Task: estimate the DFT-r2SCAN result for Ru₃Mn₈W in P3m1.
Answer: mean atoms-in-molecules (AIM) charge on W 0.26 e, mean atoms-in-molecules (AIM) charge on Mn 0.17 e and mean atoms-in-molecules (AIM) charge on Ru -0.54 e

Q: What does DFT-r2SCAN give for Ba2ErCu3O7 in Pmmm?
A: The mean atoms-in-molecules (AIM) charge on Ba is 1.55 e, the mean atoms-in-molecules (AIM) charge on Er is 2.21 e, the mean atoms-in-molecules (AIM) charge on Cu is 1.12 e and the mean atoms-in-molecules (AIM) charge on O is -1.24 e.